Simulation summary

Within r²SCAN-D4/SMD//B3LYP-D4, the acetic-acid-mediated cleavage of the Si-N bond of SiF<sub>3</sub>-N(SiH<sub>3</sub>)<sub>2</sub> in water (cluster model of silicon nitride) (plus 3 explicit H2O, etchant conc. 1 M, proceeding associatively) (remark: this method missed its lab check) is found to have a Gibbs energy of the fourth intermediate relative to the separated reactants (adduct, 25 °C) of 0.8 kJ/mol, a Gibbs energy of the fifth transition state relative to the separated reactants (Si-N breaks and H transfer, 25 °C) of 9.6 kJ/mol and a Gibbs energy of the product complex relative to the separated reactants (25 °C) of -4.5 kJ/mol.
an isolated pair of neutral Ta and Hg atoms (lowest electronic state found, positive if the Hg end is positive) was studied in scalar-relativistic r²SCAN, where its dipole moment (2.8 Å apart) equals 0.79 D.
Within ωB97M-V/C-PCM//B3LYP-D4 with no outer waters, the complex-formation step [Fe(CN)<sub>2</sub>(H<sub>2</sub>O)<sub>4</sub>]⁺ + CN⁻ → [Fe(CN)<sub>3</sub>(H<sub>2</sub>O)<sub>3</sub>] + H<sub>2</sub>O in aqueous medium (ligand, in any protonation state: cyanide) (remark: the same calculation in ωB97M-V/SMD missed its lab check) is found to have a log10 of the binding constant at 25 °C of 18.7.
InAlP<sub>2</sub>:Se (space group P-4m2) with Se substituting 6.25% of P, [Se_P] = 1.4×10²¹ cm⁻³ (atomically ordered alloy, neutral dopants on a regular lattice, r2SCAN cell of the dopant-free crystal, SOC off) was studied in HSE06 on r²SCAN geometries (remark: not checked against measurements), where its number of free electrons per dopant equals 1 and its calculated band gap of the undoped host equals 2.266 eV.
the transition structure for formation of IrI(CO)₃ and SiH₂ClI via gas-phase ligand exchange of IrCl(CO)₃ with SiH₂I₂ (singlet pathway) was studied in ωB97X-D3(BJ), where its Si-Cl distance (forming bond) equals 2.26 Å and its Si-Cl Mayer bond order (forming bond) equals 0.76.
the gas-phase abstraction Ti(N(CH3)2)2Cl2 + CH3 → Ti(CH3NCH2)(N(CH3)2)Cl2 + CH4 was studied in r²SCAN-D4//ωB97X-D3(BJ) (remark: the same calculation in ωB97M-V missed its lab check on transition metals' reaction enthalpies), where its reaction enthalpy at 298 K equals -66.8 kJ/mol.
HfS<sub>2</sub>(P-3m1):Br_S 5.56%, 1.7×10²¹ cm⁻³ (ordered uncharged dopants in a bulk layered crystal, r2SCAN+rVV10-optimized lattice of the undoped material, spin-orbit effects ignored) was studied in HSE06 on r²SCAN+rVV10 geometries (remark: not checked against measurements), where its dopant scattering potential for electrons (rms matrix element times cell volume, between states 0.76 Å⁻¹ apart and 0.17 eV from the band edge) equals 31 eV Å³.
Within r²SCAN ΔSCF on r²SCAN+rVV10 geometries, a C atom (in C2H5O; bonded to 3 H and C) of reacted EtOH (split into C2H5O (on Si) and H (on C)) on bare 4H-SiC(11-20) (at a coverage of 0.93/nm²) (remark: other products may be lower) is found to have a core-level C 1s binding energy (from the vacuum level of the adsorbate-free surface, calibrated to one measured line) of 289.85 eV, a core-level C 1s binding-energy shift (relative to the substrate's own line) of 2.04 eV, an initial-state part of the C 1s shift (relative to the substrate's own line) of -0.07 eV and a final-state (screening) part of the C 1s shift (relative to the substrate's own line) of 2.11 eV.
An N atom (bonded to H, C and N) of intact adsorbed 1,2,4-triazole on pristine cobalt (0001) substrate (at a coverage of 1.19/nm²) was studied in r²SCAN+rVV10, where its bond length N-H equals 1.02 Å, its bond length N-C equals 1.34 Å, its bond length N-N equals 1.35 Å and its height above the adsorbate-free surface's top heavy atom equals 2.9 Å.
Within HSE, (Ca, W)-codoped t-ZrO<sub>2</sub> (P42/nmc) with dopants on 3.12% and 3.12% of cation sites, respectively (stress-free, Zr<sub>30</sub>CaWO<sub>64</sub> SQS supercell, one configuration) (remark: the same calculation in r2SCAN+rVV10 missed its lab check) is found to have a mean static permittivity (at fixed strain) of 58.8, a lowest principal static permittivity (at fixed strain) of 20.3, a middle principal static permittivity (at fixed strain) of 58.8 and a highest principal static permittivity (at fixed strain) of 97.3.
Within HSE, the point defect Zr<sub>Ge</sub> in ordered GeSe<sub>0.25</sub>S<sub>0.75</sub> (P-1, no. 2) (ordered alloy, Wyckoff position 2i with 2 S and 1 Se neighbors at an average distance of 2.48 Å) is found to have a distance from the Zr atom to its nearest neighbour, S (charge +2) of 2.56 Å, a displacement of the Zr atom from the lattice site (charge +2) of 0.46 Å, a distance from the Zr atom to its nearest neighbour, S (charge +1) of 2.60 Å, a displacement of the Zr atom from the lattice site (charge +1) of 0.41 Å, a distance from the Zr atom to its nearest neighbour, S (charge 0) of 2.58 Å and a displacement of the Zr atom from the lattice site (charge 0) of 0.48 Å.
Within ωB97X-D3(BJ), the gas-phase reaction HfCl4 + SiH3OSiOSiH3 → Hf(SiCl(OSiH3)2)Cl3 (second reactant: a molecular model of a twofold Si, which is a silylene; surface modeled: silica) (remark: the new group bends back onto the metal, which a surface may not allow) is found to have a Hf-Cl Mayer bond order (broken bond, in the product) of 0.04 and a Hf-Si Mayer bond order (new bond in the product) of 0.81.
The P<sub>In</sub>-P<sub>In</sub> complex in zinc blende InP (charge 0, atom: P with 4 P at 2.25 to 2.82 Å, part of the defect) was studied in r²SCAN, where its Bader charge of P (ground state) equals 0.09 e and its change in the Bader charge of P (from the perfect crystal) equals 0.91 e.
A Ga atom (bonded to 5 O; 3.79 Å from the defect) at interstitial H (charge +1; as a hydroxyl; nearest metals Ga at 2.3 Å, Ga at 2.4 Å, Ga at 2.7 Å, Ga at 2.7 Å and Ga at 3.0 Å) in amorphous Ga2O3 was studied in LAK on r²SCAN geometries (remark: such values missed their lab check; a learned potential made the glass; the sign means little, as η is near 1), where its quadrupole coupling C_Q of ⁷¹Ga equals -20.2 MHz.
Within HSE, interstitial H at the (101) twin boundary in monoclinic HfO2 (charge state -1, one solute atom per 0.82 nm²) (remark: not checked against measurements; no finite-size charge correction) is found to have a segregation energy from an interstitial site in bulk HfO2 (negative if bound) (most stable site) of -0.43 eV.
The band of the C-H stretch of CH3 bonded to C (one mode per cell) at the reacting site after the step Hf(NEtMe)4 → Hf(NEtMe)3* + NEtMe* on bare Ge(100), with buckled dimers (p(2×2)) (1.3 nm² cell) was studied in GGA-PBEsol (remark: not checked against measurements; another conformer than in r2SCAN+rVV10; the product may have lower forms; rough, from few k-points), where its infrared intensity (per cell, summed over both in-plane directions) equals 3.7 km/mol.
a short-circuited Pt(111)/wurtzite AlN(0001)/Pt(111) capacitor (8 cation planes thick, fcc Pt strained to fit the film, abrupt single-domain model, with 1/3 N removed and 1/3 O added for each outermost cation at its top interface, polarized toward the top interface) was studied in r²SCAN+rVV10 (remark: the same calculation in HSE06 missed its lab check; an electrode reconstructed), where its electron barrier (interface that the polarization points away from) equals 3.48 eV, its electron barrier (interface that the polarization points toward) equals 2.67 eV, its hole barrier (interface that the polarization points away from) equals 1.42 eV and its hole barrier (interface that the polarization points toward) equals 2.23 eV.
An ordered monolayer of the thiol C4H10S (R-SH → RS* + H*, R = butyl, H* on a surface anion) on bare tetragonal SrTiO3(001), SrO-ended (molecules packed at 3.3 per nm², 1 to a cell) was studied in r²SCAN+rVV10 on rev-vdW-DF2 geometries (remark: not checked against measurements), where its reaction energy per molecule (from the uncoated surface and the gas, negative if favourable) equals -1.75 eV.
Within RPBE on rescaled r²SCAN geometries, cleavage through a sheet of Sc on Cu sites in the (100) plane of Cu (Fm-3m) (3.92 Sc per nm² or 1 per 4 primitive cells of the plane, neutral cell, cut between atomic planes 1.79 Å apart) (remark: the same calculation in r2SCAN missed its lab check) is found to have a change in the relaxed work of separation per Sc atom (its segregation energy from the crystal to the new surface, negative if it embrittles) of -0.28 eV and a relative change in the relaxed work of separation (from the pure crystal's) of -6.6 %.
The reaction Na-O + H2 → Na-H + H-O of one molecule with one Na-O bond in glassy Na<sub>2</sub>Si<sub>2</sub>O<sub>5</sub> (at one 2.41 Å bond picked for a low transition state, with the attacked Na bonded to 4 O, and the leaving O to 1 Si and 4 Na at angles of 76°, 89°, 112° and 137° to the bond) was studied in rev-vdW-DF2 on r²SCAN+rVV10 geometries (remark: the same calculation in r2SCAN+rVV10 missed its lab check on reaction energies; a learned potential made the glass; other bonds change too; the search is unsure in glasses with a metal), where its reaction energy (from the free gas and the empty glass, negative if favourable) equals 1.40 eV.
Within r²SCAN+rVV10 on rev-vdW-DF2 geometries, an ordered monolayer of the thiol C10H5F17S (R-SH → RS* + ½ H2, R = 1H,1H,2H,2H-perfluorodecyl) on pristine (111) facet of Al (molecules packed at 2.9 per nm², 1 to a cell) (remark: not checked against measurements) is found to have a work function of the uncoated surface of 4.13 eV.
Within r²SCAN+rVV10, the reaction O-H* + Si2Cl6 → O-Si(SiCl3)Cl2* + HCl (first ligand exchange; SiCl3 = trichlorosilyl) on GaN(0001), with OH on three in four of the top Ga atoms and H<sub>2</sub>O on the rest (lateral cell area of 1.05 nm²) (remark: not checked against measurements; the polar slab has an unscreened field) is found to have a reaction energy (from the separated reactants to the separated products) of -0.64 eV.
Within r²SCAN molecular dynamics, one impact of a neutral 25 eV Xe atom on Mo(110), with half a layer of O in threefold hollows (2×1) (incident along the normal, aimed at a point 0.1 Å from the highest Mo atom, on a line that passes 1.77 Å from O 1.1 Å above the top and 1.78 Å from O 1.1 Å above the top, slab at 0 K, depths below the host's highest atom, negative above it) (remark: one trajectory, not a mean) is found to have a kinetic energy of the slab (at 73.3 fs) of 12.65 eV, a kinetic energy of the slab (at 115.2 fs) of 8.24 eV, a kinetic energy of the slab (at 199.2 fs) of 7.05 eV, a kinetic energy of the slab (at 282.2 fs) of 10.55 eV, a kinetic energy of the slab (at 360.2 fs) of 7.07 eV and a kinetic energy of the slab (at 444.2 fs) of 5.31 eV.
An O atom (bonded to 3 Ga; 3.62 Å from the defect) at interstitial H (charge -1; as a hydroxyl; nearest metals Ga at 2.4 Å, Ga at 2.7 Å, In at 2.7 Å, Ga at 2.8 Å and In at 3.2 Å) in amorphous In-Ga oxide (In:Ga = 1:5) was studied in HSE06 on r²SCAN geometries (remark: such values missed their lab check; a learned potential made the glass; it may ionize in a larger cell; metals trap two of the electrons, and in HSE06 such forms are almost never as stable as charge +1), where its quadrupole coupling C_Q of ¹⁷O equals 5.48 MHz.